Compound & Symmetry & Case & Functional & Remark & Result \\
\hline
reconstructed F-terminated a-Al$_2$O$_3$ surface & - & one impact of a neutral 50 eV Ar atom, vertical incidence, aimed 0.1 Å from the highest Al, line passing 0.84 Å from an F at z = +1.3 Å and 0.10 Å from an Al at z = 0 (z up from the top), slab 0 K, depth below the host's top atom, negative above & r2SCAN molecular dynamics & one trajectory, not a mean; a learned potential made the glass & distance from the projectile to its nearest atom (at 36.5 fs) 2.04 Å; distance from the projectile to its nearest atom (at 51.8 fs) 2.22 Å; distance from the projectile to its nearest atom (at 70.7 fs) 2.17 Å; distance from the projectile to its nearest atom (at 116 fs) 3.49 Å; distance from the projectile to its nearest atom (at 138 fs) 3.83 Å \\
hexagonal lanthana & - & substitutional F on the O site neighboring substitutional Si on the La site, charge +1, spin 1/2, on the O site with 6 La at a mean 2.73 Å, about C1 symmetry, nucleus: La with 6 O at 2.33 to 2.83 Å and 1 F at 2.73 Å, with the most spin & DD-PBE0 on HSE06 geometries & this charge is never the stable one; the cell is far too small for this state & net spin on the atom (in its Voronoi cell) 0.147 electrons \\
Si(100)-(2×1), with one H on each dimer atom & - & band of the bend of CH bonded to two C and Si (mixed with the C-C stretch of CH bonded to two C; the 2nd highest in wavenumber of 3 such; one mode per cell) at the reacting site after the step Si-H* + CoCp2 → Si-C5H5* + CoH(C5H5), 1.2 nm² cell & r2SCAN+rVV10 & the product may have lower forms & share of the named motion in the band 38 % \\
Ru(0001) covered by a quarter monolayer of hcp-hollow O in a (2×2) structure & - & band of the antisymmetric C-H stretch of CH3 bonded to N (the higher in wavenumber of 2 such; one mode per cell) at the reacting site after the step SiMe3(NMe2) → SiMe3* + NMe2*, simulation cell of 1.0 nm² & DFT-PBEsol & not checked against measurements; the product may have lower forms & infrared intensity (per cell, field normal to the surface) 1.7 km/mol \\
CaF$_2$(111) & - & top Ca atom (originally bonded to 7 F) carrying 2 CO, cell area 1.52 nm² & r2SCAN+rVV10 & a state may be metastable & Bader charge of the Ca atom 1.64 e; total Bader charge of the ligands -0.04 e; outward displacement of the Ca atom 1.55 Å; length of the Ca atom's shortest bond to the surface 2.09 Å; number of the Ca atom's remaining bonds to the surface 4 \\
cubic CoSi$_2$ (cobalt disilicide) & Fm$\bar{3}$m, cubic & fluorite structure, (111)[1$\bar{1}$0] shear, other stress components relaxed & DFT-r2SCAN & past the first instability in r2SCAN & distance between the Si-Si neighbours that the load stretches most (at 35% shear strain) 3.581 Å; distance between the Si-Si neighbours that the load stretches most (at 36.8% shear strain) 3.628 Å; distance between the Si-Si neighbours that the load stretches most (at 38.5% shear strain) 3.676 Å; distance between the Si-Si neighbours that the load stretches most (at 42% shear strain) 3.711 Å \\
indium gallium oxide (amorphous, 1 In per 5 Ga) & - & O atom (bonded to 4 Ga; 3.53 Å from the defect) at interstitial H (charge +1; as a hydroxyl; nearest metals Ga at 2.3 Å, Ga at 2.6 Å, Ga at 2.8 Å, Ga at 2.8 Å and Ga at 2.8 Å) & DFT-r2SCAN & such values missed their lab check; a learned potential made the glass & quadrupole coupling C_Q of ¹⁷O -4.60 MHz; field-gradient asymmetry η 0.63 \\
WCl$_5$ on F-terminated wurtzite ZnO(10$\bar{1}$0), 11.9 F per nm² & - & coverage 0.75 per nm², reacted: split into WOCl4 (with O from the surface, on Zn) and Cl (on Zn), 1 W-Cl bond opened & HSE06-D3//r2SCAN+rVV10 & not checked against measurements; the surface is metastable, as it has a lower form; other products may be lower & reactive adsorption energy from the gas (negative if exothermic) -2.30 eV \\
hexagonal TaSi$_2$ (tantalum disilicide) & P6$_2$22, hexagonal & C40 structure, (0001)[01$\bar{1}$0] shear, all other stress components relaxed & DFT-r2SCAN & - & shear modulus (at small strain) 151 GPa \\
tetragonal Nb$_4$N$_3$ & I4/mmm, tetragonal & interstitial Cd & optB86b-vdW on r2SCAN geometries & not checked against measurements & solution energy (against bulk Cd) 6.70 eV \\
cuprite copper(I) oxide & - & substitutional Na on the Cu site neighboring substitutional Zn on the Cu site, charge state -1 & DFT-r2SCAN & such values missed their lab check & initial-state O 1s binding-energy shift from the perfect crystal (mean over 2 atoms 1.7 Å from the defect's centre) -0.77 eV; initial-state O 1s binding-energy shift from the perfect crystal (one atom 3.0 Å from the defect's centre) -1.36 eV; initial-state O 1s binding-energy shift from the perfect crystal (one atom 3.1 Å from the defect's centre) -1.32 eV; initial-state O 1s binding-energy shift from the perfect crystal (one atom 4.3 Å from the defect's centre) -0.57 eV; initial-state O 1s binding-energy shift from the perfect crystal (one atom 4.4 Å from the defect's centre) -0.65 eV \\
cubic MgO (magnesium oxide) & Fm$\bar{3}$m, cubic & substitutional B on the Mg site neighboring substitutional Ti on the Mg site, charge 0, spin 3/2, about C1 symmetry, nucleus: O with 4 Mg at 1.97 to 2.08 Å and 1 Ti at 2.08 Å, 2.08 Å from the atom with the most spin & DD-PBE0 on HSE06 geometries & a state with opposed spins is lower; the ground state is unsure & isotropic ¹⁷O hyperfine coupling a -12.3 MHz; axial ¹⁷O hyperfine coupling b (A∥ = a + 2b) -2.70 MHz; quadrupole coupling eQVzz/h of ¹⁷O 2.16 MHz; net spin on the atom (in its Voronoi cell) 0.069 electrons \\
an extra N atom in amorphous TaC & - & in one cell, at the most stable site, with nearby atoms Ta 1.92, Ta 2.05, Ta 2.06 Å away, without zero-point energy & RPBE on rescaled r2SCAN geometries & not checked against measurements; a site's energy may be too low, if the glass itself settled; a most stable site has a host atom moved to another place, and a lower one may have been missed; a learned potential made the glass & solution energy at the most stable site (per atom, from N2 gas) -1.35 eV \\
Mo3Al & Pm-3n & Re on Mo's site & PBEsol on r2SCAN geometries & not checked against measurements & solution energy (against bulk Re and bulk Mo) 0.10 eV \\
molecular N$_2$ at an interstitial site in a-In-Zn-O (In:Zn atomic ratio 1:5) & - & - & HSE06 (relaxed in HSE06) & a learned potential made the glass; not checked against measurements; a lower hop is often missed; one hop doesn't show how mobile it is & standard deviation over sites beside voids of the lowest single-hop barrier (charge 0, N2 moves to another place) 0.49 eV \\
SiF$_3$(PH$_2$) + H$_2$O → SiF$_3$(OH) + PH$_3$ (in water) & - & undissociated solutes at 1 mol L⁻¹ in pure water, no explicit solvent molecules & PBE0-D3(BJ)/SMD//B3LYP-D4 & checked against only a few measurements & Gibbs energy of reaction at 25 °C -78.9 kJ/mol \\
Ta monomer on W(211) & - & - & DFT-PBEsol & the same calculation in r2SCAN+rVV10 missed its lab check on metal adatoms & adsorption energy from the free atom (negative if bound) -8.689 eV \\
zinc-blende cadmium telluride & F$\bar{4}$3m, cubic & substitutional S on the Te site & DFT-HSE06 & - & only stable charge 0.00 e \\
gallium zinc oxide (amorphous, 1 Ga per 1 Zn) & - & Zn atom (neighbours O at 1.93, 1.99 and 2.06 Å; nearest metal Ga at 2.86 Å; 2.28 Å from the defect) with the most spin in its sphere at an O vacancy holding one H (charge 0; as H on metal; the missing O was bonded to 2 Ga and 1 Zn; nearest metals Ga at 1.7 Å, Ga at 1.9 Å, Zn at 2.3 Å, Zn at 3.0 Å and Zn at 3.3 Å) & HSE06 on r2SCAN geometries & not checked against measurements; a learned potential made the glass; it may ionize in a larger cell; the isotropic part lacks core polarization; this form is never the stable one in HSE06 & isotropic ⁶⁷Zn hyperfine coupling 357 MHz; principal ⁶⁷Zn hyperfine value (smallest in size) 346 MHz; principal ⁶⁷Zn hyperfine value (middle in size) 347 MHz; principal ⁶⁷Zn hyperfine value (largest in size) 377 MHz \\
ZnInGaO4 & R3m & vacancy on O's site, ordered model, (1 Ga + 3 Zn)-coordinated O site, neutral, averaged over directions & PBEsol (partly with r2SCAN force constants) + T-matrix and Boltzmann transport & the same calculation in r2SCAN missed its lab check; the real, disordered material conducts heat much less well; a lower structure may have been missed; this charge state may not be the stable one & threshold defect concentration (lowering the lattice thermal conductivity at 300 K by 10%) 2.4e+19 cm⁻³; threshold defect concentration (lowering the lattice thermal conductivity at 300 K by 50%) 6.8e+20 cm⁻³ \\
monoclinic HfO2 & P21/c & Nb on Hf's site next to Y on Hf's site, in its lowest form at each charge & DD-r2SCAN & the supercell may bias an open shell's anisotropy; not checked against measurements & lowest principal value of the elastic dipole (positive if it expands the crystal) (charge -1, Fermi level at the valence band top) 5.2 eV; middle principal value of the elastic dipole (positive if it expands the crystal) (charge -1, Fermi level at the valence band top) 7.1 eV; highest principal value of the elastic dipole (positive if it expands the crystal) (charge -1, Fermi level at the valence band top) 11.2 eV \\
an extra Be atom in organosilicate glass (SiCOH) with two methyl groups to three Si & - & mean over cells' lowest sites & HSE06 on r2SCAN geometries & not checked against measurements; the glass is a bond-switching model & transition level above valence band (+2/0) 3.44 eV \\
(100) face of Si$_{0.5}$Ge$_{0.5}$ with a dimer reconstruction of 2×1 periodicity and one chemisorbed hydrogen per dimer atom & - & recoil ejection of GeH from the surface, GeH launched as a whole with 9.832 eV along the outward normal, its Ge having 3 bonds to surface Si and lying 1.49 Å below the outermost atom, 1.22 nm² surface cell, T = 0 K, single trajectory & r2SCAN molecular dynamics & - & force pulling the GeH back (at 10.2 fs) 3.14 eV/Å; force pulling the GeH back (at 21.53 fs) 4.33 eV/Å; force pulling the GeH back (at 34.14 fs) 4.18 eV/Å; force pulling the GeH back (at 49.46 fs) 1.90 eV/Å; force pulling the GeH back (at 67.21 fs) 1.55 eV/Å; force pulling the GeH back (at 87.93 fs) 1.24 eV/Å \\
RhSi & Pnma & interstitial Ge & optB86b-vdW on r2SCAN geometries & not checked against measurements; it pushes an atom of Si off its site & solution energy (against bulk Ge) 2.78 eV \\
inward diffusion of N at the Al/Ni-terminated NiAl(110) surface & - & the most weakly bound atom of an adsorbed layer of 5.7 N atoms/nm² (4 per cell), with the others left on the surface, from its most stable site on the surface to that up to 2.15 Å deep & BEEF-vdW + harmonic transition-state theory on rescaled rev-vdW-DF2 geometries and vibrations & not checked against measurements & log10 of the rate constant in s⁻¹ (200 °C) -3.5; log10 of the rate constant in s⁻¹ (300 °C) -0.6; log10 of the rate constant in s⁻¹ (400 °C) 1.4 \\
aqueous oxidation of the Si-H bond of Si-H at a corner of a ten-atom cage cut from silicon and capped with H, as on a (111) face (a cluster model of silicon) by H2O2 with NH3 & - & +3 explicit H2O, [preassociated etchant] = 1 M, stepwise oxidation & ωB97M-V/SMD//B3LYP-D4 & this method missed its lab check; probably too high, as this functional overestimates saddles with a long O-O bond & Gibbs energy of the second transition state relative to the separated reactants (H-O forms, Si-H breaks, O-O breaks and H transfer, 25 °C) 117.9 kJ/mol \\
α-In$_2$Se$_3$-type In$_2$S$_3$ bilayer with the fourfold sides facing outward, sliding AbBcA BaCcB → AbBcA CbAaC & - & 8 GPa out-of-plane compression, bottom-to-top site notation, anions capitalized & r2SCAN+rVV10 & not checked against measurements; a layer's own planes slip at some shifts, so it may keep its form only by symmetry & lattice constant (fixed at the lone layer's) 3.868 Å; change in the electrostatic potential step (vacuum above minus below) -16.1 mV; switchable 2D polarization (half the magnitude of the change in the vertical dipole per area) 0.071 pC/m \\
monoclinic zirconium dioxide & P2$_1$/c, monoclinic & substitutional Se on the O site, charge +1, spin 1/2, on the O site with 3 Zr at a mean 2.09 Å, about C1 symmetry, nucleus: O with 4 Zr at 2.14 to 2.36 Å, 2.96 Å from the atom with the most spin & DFT-HSE06 & this charge is never the stable one & net p spin on the atom (in its PAW sphere) 0.013 electrons \\
reaction NiCp2* → Ni(Cp)* + (Cp)* on Ni/Si-terminated NiSi(111) precovered with 2.6 H per nm² & - & A = 1.54 nm² & harmonic transition-state theory on optB88-vdW//rev-vdW-DF2 & the same calculation in rev-vdW-DF2 missed its lab check on clean surfaces' barriers; any barrier to entering the layer is left out; DFT didn't follow the whole path; may be too fast, as any rise to the separated fragments isn't counted & log10 of the reaction probability per collision from the gas (300 °C, if the layer doesn't block it) -4.6 \\
HfO$_2$/SiO$_2$/Si(001) stack with La doping in the dielectric & - & added P atom (bonded to 1 O at 1.65 Å and 2 Si at 2.33 Å; 0.3 Å into the Si from the Si/SiO2 interface at the channel's lower face) at a Si dangling bond (backed by two Si and one O) with P in place of the Si (charge 0; 0.3 Å into the Si from the Si/SiO2 interface at the channel's lower face) in a stack & PBEsol ΔSCF on HSE06 geometries & atoms' shifts narrowly missed their lab check; one small model of the interface & core-level P 2p3/2 binding energy (from the valence band maximum of Si, calibrated to one measured line) 129.97 eV \\
HOCl + SiH$_2$(OH)(SbH$_2$) → HCl + SiH$_2$(OH)(OSbH$_2$) (in water) & - & undissociated solutes at 1 mol L⁻¹ in pure water, no explicit solvent molecules & ωB97M-V/SMD//B3LYP-D4 & checked against only a few measurements & Gibbs energy of reaction at 25 °C -339.5 kJ/mol; electronic energy of reaction -344.2 kJ/mol \\
CdF2(111) & - & reaction Cd(OCH3)* + F* + CH3OH(g) → Cd(OCH3)2* + HF(g) at a top Cd atom (originally bonded to 7 F), 1.50 nm² cell & rev-vdW-DF2//r2SCAN+rVV10 & not checked against measurements; a state may be metastable & reaction energy of the ligand's uptake 0.23 eV \\